First-principles data

r²SCAN+U predicts that nickel iron fluoride (Ni2FeF6) (P42/mnm) (temperature: 300) has a share of the heat-carrying phonons' scattering that is by four-phonon collisions at 300 K by the Boltzmann equation in r2SCAN+U of 9.7 % and a free path beyond which half of the heat is carried at 300 K by the Boltzmann equation in r2SCAN+U of 23.2 nm.
PBEsol gives tungsten aluminum boride (W4Al3B4) (Immm) a density of 11.52 g/cm³, an energy above competing phases of 19 meV/atom and a states at Fermi level of 0.24 per eV per atom.
r²SCAN gives LaDyTi2O5S2 (Cmmm) an energy of formation of -3.2 eV per atom.
r²SCAN+U gives Cu2ZnO4 (I41/amd) a bulk modulus of 99 GPa.
r²SCAN+rVV10 predicts that Ta5Se8 (P63/mmc) has a density of 9.49 g/cm³, an energy above competing phases of -14 meV/atom, a cohesive energy of 5.78 eV/atom and a states at Fermi level of 0.32 per eV per atom.
r²SCAN gives palladium beryllium boride (Pd2Be3B) (P63/mmc) a density of 7.26 g/cm³, an energy above competing phases of 184 meV/atom, a cohesive energy of 4.54 eV/atom and a states at Fermi level of 0.33 per eV per atom.
r²SCAN gives the (001) surface of ZrSnTe3 (Pnma) an ionization potential of 4.8 eV.
r²SCAN predicts that Pt2MoO4 (C2/c) has a density of 10.53 g/cm³, an energy above competing phases of 19 meV/atom, a cohesive energy of 5.36 eV/atom and a states at Fermi level of 0.14 per eV per atom.
r²SCAN predicts that BiGeTe4 (P-3m1) has an energy of formation of -0.1 eV per atom.
HSEsol gives strontium samarium selenide (SrSm2Se4) (I-42d) an energy of formation of -2.2 eV per atom.
r²SCAN predicts that Ba2OsO6 (Fm-3m) has a shear modulus of 26 GPa and a Young's modulus of 69 GPa.
an independent-particle absorption spectrum (r²SCAN, shifted to HSE06's gap) gives NaIn2GaSe3 (Pnnm) a calculated height of the onset of absorption above the band gap of 0.07 eV, a birefringence at 589 nm of 0.423 and a refractive index at 589 nm of 3.48.
r²SCAN predicts that sodium lutetium fluoride (NaLuF4) (P3) has an electronic permittivity of 2.32, a lowest optical vibration at Γ of 61 cm⁻¹ and a highest vibration at Γ, with the longitudinal shift of 464 cm⁻¹.
r²SCAN+rVV10 predicts that Ba3GeTe5 (Pnma) has a density of 5.51 g/cm³, an energy above competing phases of 35 meV/atom and a cohesive energy of 4.01 eV/atom.
r²SCAN gives beta-ditantalum nitride a density of 15.67 g/cm³, an energy above competing phases of -108 meV/atom, a cohesive energy of 7.94 eV/atom and a states at Fermi level of 0.29 per eV per atom. Measurements on Ta2N (P63/mmc) find a cohesive energy of 7.98 eV per atom (atomization enthalpy at 298 K, thermochemical cycle). Measurements on Ta2N (hexagonal) find a density of 15.81 g/cm³.
r²SCAN predicts that the Dy-Zn-Ga compound DyZnGa (P63/mmc) has a shear modulus of 60 GPa and a Young's modulus of 144 GPa.
r²SCAN gives strontium silver silicide (SrAg2Si2) (I4/mmm) an energy of formation of -0.3 eV per atom.
r²SCAN predicts that Bi2Ir3SeS (R3m) has a volume of 20 Å³ per atom.
r²SCAN gives Pr2Cs4Se3S4 (P2) (remark: 4f levels left out) a calculated band gap of 1.2 eV.
Boltzmann equation in r²SCAN+U predicts that lutetium bismuth titanium oxide (Lu2Bi2Ti3O12) (P21/c) (temperature: 300) has a mean width of the phonons, as a share of their frequency, in r2SCAN+U at 300 K of 3.6 % and a share of the lattice thermal conductivity that is tunnelling between modes at 300 K by the Boltzmann equation in r2SCAN+U of 30.33 %.
r²SCAN+U predicts that NaLiAg6Ni2Pd2O12 (R3) has a volume of 12 Å³ per atom.
r²SCAN predicts that cobalt titanium selenide (CoTiSe) (R3m) has a spin polarisation of the current, negative for the minority spin of 0.00 %, a lowest plasma frequency of any direction of 0.94 eV, a highest plasma frequency of any direction of 1.33 eV, a resistivity times mean free path of 82.0 10⁻¹⁶ Ω m², a resistivity times mean free path, along the best axis of 58.7 10⁻¹⁶ Ω m² and a resistivity times mean free path, along the worst axis of 102.5 10⁻¹⁶ Ω m².
PBEsol gives the V-Re-Os compound VReOs6 (P-6m2) a density of 20.66 g/cm³, an energy above competing phases of 17 meV/atom and a states at Fermi level of 0.85 per eV per atom.
r²SCAN, intrinsic part, bands filled at 300 K gives tantalum monoxide (TaO) (Pm-3m) a spin Hall conductivity in r2SCAN with the spin along its own flow of 0 ħ/e S/cm and a spin Hall conductivity in r2SCAN of -136 ħ/e S/cm.